Calculated properties

| formula | system | method | energy change of the cation on relaxation from the neutral geometry [eV] | ΔE for anion relaxation from the neutral equilibrium structure [eV] |
|---|---|---|---|---|
| gaseous GeMeBr2 | name: dibromo(methyl)germanium | ωB97M-V//ωB97X-D3(BJ) | -1.07 | -0.85 |
| gaseous GeFCl2 | name: dichlorofluorogermyl radical | ωB97M-V//ωB97X-D3(BJ) | -1.23 | -0.93 |